Computed values

[r2SCAN+rVV10] Si(100)-(2×1), with one Cl on each dimer atom, etch step (*Si)2SnCl2 + Cl(g) → (*Si)SnCl3 + *Si• (Cl• breaking the Sn-Si back bond, from the Sn side; once the site has reacted with 1 Cl2; Sn in place of the reacting Si atom), 1.18 nm² cell (remark: a structure isn't fully relaxed; includes the strain of a crowded layer; its electronic state is in doubt; without the halogen atom's spin-orbit coupling): ΔZPE‡ (separated reactants → TS) = 0.01 eV
[r2SCAN+rVV10] H-covered InN(000-1), reaction SiH2(g) + H* → SiH3* (insertion in a surface bond) at a surface N atom, H on three top atoms in four, 1.30 nm² cell (remark: a structure isn't fully relaxed): difference in zero-point energy between the transition state and the separated reactants = -0.03 eV, ZPE correction to the adsorption energy of the unreacted adsorbed state = 0.16 eV, zero-point energy correction to the reaction energy from the separated reactants to the product = 0.09 eV
[r2SCAN+rVV10] amorphous GeO2, reaction Ge-O + HCl → Ge-Cl + H-O of one molecule with one Ge-O bond, at one 1.75 Å bond picked for a low transition state, with the attacked Ge bonded to 4 O, and the leaving O to 2 Ge at an angle of 128° to the bond (remark: a learned potential made the glass; other bonds change too; the highest of 2 saddles; rough, as the saddle's unstable mode wasn't resolved; a higher saddle may lie on the way): zero-point energy correction to the transition-state energy relative to the free gas and the empty glass = 0.13 eV
[r2SCAN+rVV10] amorphous TiSi2O6, reaction Si-O + H2O → Si-OH + H-O of one molecule with one Si-O bond, at one 1.61 Å bond picked as typical, with the attacked Si bonded to 4 O, and the leaving O to 2 Si at an angle of 134° to the bond (remark: a learned potential made the glass; other bonds change too; rough, as the saddle's unstable mode wasn't resolved; the attacked bond doesn't fully break; counted from a lower form of the glass): zero-point energy correction to the transition-state energy relative to the free gas and the empty glass = 0.09 eV
[r2SCAN+rVV10] a-GeSe₂, reaction Se-Se + HBr → Se-Br + H-Se of one molecule with one Se-Se bond, chosen typical bond 2.34 Å, attacked Se 1×Se + 1×Ge, leaving Se 1×Se + 1×Ge at 102° to the bond (remark: a learned potential made the glass; the highest of 2 saddles; the attacked bond doesn't fully break): zero-point energy correction to the transition-state energy relative to the free gas and the empty glass = 0.02 eV
[r2SCAN+rVV10] a-MgSiO₃, reaction Si-O + HBr → Si-Br + H-O of one molecule with one Si-O bond, at one 1.64 Å bond between the attacked Si (bonded to 4 O) and the leaving O (bonded to 1 Si and 2 Mg, at 116° and 134° to the bond), selected for its low transition state (remark: a learned potential made the glass; other bonds change too; the highest of 2 saddles; a higher saddle may lie on the way): zero-point energy correction to the transition-state energy relative to the free gas and the empty glass = 0.05 eV
[r2SCAN+rVV10] a-Zn₂SiO₄, reaction Zn-O + CH3OH → Zn-OCH3 + H-O of one molecule with one Zn-O bond, for one 1.94 Å bond chosen for a low-energy transition state, attacked Zn bonded to 4 O, leaving O bonded to 1 Si and 2 Zn at 91° and 164° to that bond (remark: a learned potential made the glass; other bonds change too; rough, as the saddle's unstable mode wasn't resolved; the attacked bond doesn't fully break; counted from a lower form of the glass): zero-point energy correction to the transition-state energy relative to the free gas and the empty glass = 0.01 eV
[r2SCAN+rVV10] a-Na₂Si₂O₅, reaction Na-O + NH3 → Na-NH2 + H-O of one molecule with one Na-O bond, a single bond of length 2.27 Å selected for low TS energy, target Na bound to 4 O, departing O bound to 1 Si plus 3 Na at 88°, 120° and 139° from the bond (remark: a learned potential made the glass; other bonds change too; rough, as the saddle's unstable mode wasn't resolved; includes a lasting rearrangement of the glass; a higher saddle may lie on the way): zero-point energy correction to the transition-state energy relative to the free gas and the empty glass = 0.04 eV
[r2SCAN+rVV10] Si₄₄O₆₆ model of amorphous SiOₓ with x = 1.5, reaction Si-Si + H2 → Si-H + H-Si of one molecule with one Si-Si bond, d(Si–Si) = 2.36 Å, bond selected for a low-lying TS and product, attacked Si bonded to 2 O + 2 Si, leaving Si bonded to 2 O + 2 Si, angles 100°, 101°, 108° to the bond (remark: the glass is a bond-switching model; other bonds change too; the highest of 2 saddles): zero-point energy correction to the transition-state energy relative to the free gas and the empty glass = 0.08 eV
[r2SCAN+rVV10] α-cristobalite SiO2(101) with 4.9 single silanols per nm², reaction O-SiH(NMe2)2* + OH → O-SiH(NMe2)(OH)* + NMe2 (ligand's substitution by a radical; following O-H* + SiH(NMe2)3 → O-SiH(NMe2)2* + HNMe2; the grafted Si is bonded to one O of the surface), 1.63 nm² cell: zero-point vibrational energy (ZPVE) correction to the transition state energy with respect to the isolated reactants = 0.08 eV, ZPE correction to the reaction energy from separated reactants to separated products = 0.01 eV
[r2SCAN+rVV10] a-SiOCN (11 at.% H, Si₄₀O₄₀N₁₈C₁₀H₁₄ supercell), reaction Si-C + HCl → Si-Cl + H-C of one molecule with one Si-C bond, at one 1.98 Å bond picked for a low product, with the attacked Si bonded to 2 O, 1 N and 1 C, and the leaving C to 2 H and 2 Si at angles of 97°, 109° and 140° to the bond (remark: the glass is a bond-switching model; other bonds change too): zero-point energy correction to the transition-state energy relative to the free gas and the empty glass = -0.02 eV
[r2SCAN+rVV10] amorphous Si2N2O, reaction Si-N + H2S → Si-SH + H-N of one molecule with one Si-N bond, at one 1.87 Å bond picked for a low transition state and for a low product, with the attacked Si bonded to 1 O and 3 N, and the leaving N to 3 Si at angles of 89° and 153° to the bond (remark: a learned potential made the glass; a higher saddle may lie on the way): zero-point energy correction to the transition-state energy relative to the free gas and the empty glass = 0.05 eV
[r2SCAN+rVV10] carbon-doped oxide (SiCOH) with one CH3 per Si (amorphous Si₂₂C₂₂O₃₃H₆₆ model), reaction Si-O + H2S → Si-SH + H-O of one molecule with one Si-O bond, one bond chosen for a low TS, 1.63 Å long, coordination 3 O + 1 C at the attacked Si and 2 Si at the leaving O, angle at that O 132° (remark: the glass is a bond-switching model; rough, as the saddle's unstable mode wasn't resolved): zero-point energy correction to the transition-state energy relative to the free gas and the empty glass = 0.12 eV
[r2SCAN+rVV10] bridged organosilica glass (SiCOH) with 25% CH₂ and 75% O bridges (simulated as Si₃₂C₁₆O₄₈H₃₂), reaction Si-C + HBr → Si-Br + H-C of one molecule with one Si-C bond, scission of one 1.87 Å bond chosen for its low-energy product, with 2 O and 2 C around the attacked silicon and 2 H and 2 Si around the leaving carbon, whose other bonds lie 103°, 114° and 116° from it (remark: the glass is a bond-switching model; other bonds change too): zero-point energy correction to the transition-state energy relative to the free gas and the empty glass = 0.07 eV
[r2SCAN+rVV10] hydrogenated amorphous silicon carbon nitride (SiCN:H) with 21 at.% H (model composition Si₄₆N₃₂C₂₆H₂₈), reaction Si-C + H2 → Si-H + H-C of one molecule with one Si-C bond, one typical bond, r(Si–C) = 1.96 Å, CN(attacked Si) = 3 N + 1 C, CN(leaving C) = 4 Si, θ at C = 111°, 122°, 127° relative to the bond (remark: the glass is a bond-switching model; other bonds change too; this glass's gap and easiest reactions may be those of defects): zero-point energy correction to the transition-state energy relative to the free gas and the empty glass = 0.13 eV
[r2SCAN+rVV10] a-ZrSiO₄, reaction Zr-O + NH3 → Zr-NH2 + H-O of one molecule with one Zr-O bond, for one 2.19 Å Zr–O linkage taken as typical, its attacked Zr having 7 bonds to O and its outgoing O having 1 to Si and 2 to Zr, at 102° and 105° to the linkage (remark: a learned potential made the glass; other bonds change too; leaves out any barrier to the bond's final parting; includes a lasting rearrangement of the glass): zero-point energy correction to the transition-state energy relative to the free gas and the empty glass = 0.02 eV
[r2SCAN+rVV10] Ge(111) terminated with one H per outermost Ge atom, etch step (*Ge)GeBr3 + Br(g) → *Ge• + GeBr4(g) (Br• breaking the last Ge-Ge back bond; once the site has reacted with 2 HBr), cell area 1.25 nm² (remark: its electronic state is in doubt; without the halogen atom's spin-orbit coupling): ΔZPE‡ (separated reactants → TS) = 0.01 eV
[r2SCAN+rVV10] a-SrTiO₃, reaction Sr-O + H2 → Sr-H + H-O of one molecule with one Sr-O bond, a single bond of length 2.54 Å selected for low TS energy, target Sr bound to 7 O, departing O bound to 1 Ti plus 3 Sr at 100°, 104° and 146° from the bond (remark: a learned potential made the glass; other bonds change too; reducing the cations instead may be far more favourable; the attacked bond doesn't fully break): zero-point energy correction to the transition-state energy relative to the free gas and the empty glass = 0.08 eV, change in zero-point energy on reaction (from the free molecule and the empty glass) = 0.16 eV
[r2SCAN+rVV10] glassy phosphosilicate network of composition Si₃₂P₄O₇₄ with 0.125 P atoms per Si, reaction P=O + HCl → P(Cl)-OH of one molecule with one P=O bond, reacting P=O bond 1.45 Å, picked for a low TS and a low product, attacked P CN(O) = 4, double-bond O CN(P) = 1 (remark: the glass is a bond-switching model; rough, as the saddle's unstable mode wasn't resolved; a higher saddle may lie on the way): zero-point energy correction to the transition-state energy relative to the free gas and the empty glass = 0.12 eV
[r2SCAN+rVV10] a-ZnSnO₃, reaction Sn-O + HF → Sn-F + H-O of one molecule with one Sn-O bond, for one 2.05 Å Sn–O bond chosen for its low-energy transition state, attacked Sn coordinated by 6 O, leaving O by 3 Sn, Sn–O–Sn angles 109° and 144° to that bond (remark: a learned potential made the glass; rough, as the saddle's unstable mode wasn't resolved; the attacked bond doesn't fully break; the energy may include a settling of the glass): zero-point energy correction to the transition-state energy relative to the free gas and the empty glass = 0.02 eV
[r2SCAN+rVV10] amorphous Nb2O5, reaction Nb-O + NH3 → Nb-NH2 + H-O of one molecule with one Nb-O bond, at one 2.05 Å bond picked as typical, with the attacked Nb bonded to 7 O, and the leaving O to 2 Nb at an angle of 110° to the bond (remark: a learned potential made the glass; other bonds change too; the attacked bond doesn't fully break): zero-point energy correction to the transition-state energy relative to the free gas and the empty glass = 0.00 eV, change in zero-point energy on reaction (from the free molecule and the empty glass) = 0.12 eV